DFT results

Within r²SCAN, orthorhombic B₄CoRhY₂ (Pmn2₁) is found to have an energy of formation of -0.6 eV/atom.

Within r²SCAN+rVV10, cubic I₄Sn (P4̄3m) is found to have an energy of formation of -0.4 eV/atom. In experiments on I4Sn (Pa-3), the formation enthalpy is -215.3 kJ/mol, or -0.4463 eV/atom.

hexagonal HNa (P6₃/mmc) was studied in r²SCAN, where its energy of formation equals -0.2 eV/atom. Experiment gives HNa (Fm-3m) a formation enthalpy of -56.275 kJ/mol, or -0.29163 eV/atom (298.15 K).

orthorhombic SeZr₂ (Pnnm) was studied in r²SCAN, where its energy of formation equals -1.1 eV/atom.

Within r²SCAN, rhombohedral CoI₁₂Sc₇ (R3̄) is found to have an energy of formation of -1.3 eV/atom.

Within r²SCAN, rhombohedral InPbRh₃S₂ (R3̄m) is found to have an energy of formation of -0.6 eV/atom.

Within r²SCAN+D3, rhombohedral H₆N₃Y (R3̄) is found to have an energy of formation of -0.7 eV/atom.

tetragonal AsPoTe₃Y (P4mm) was studied in r²SCAN+D4, where its energy of formation equals -0.6 eV/atom.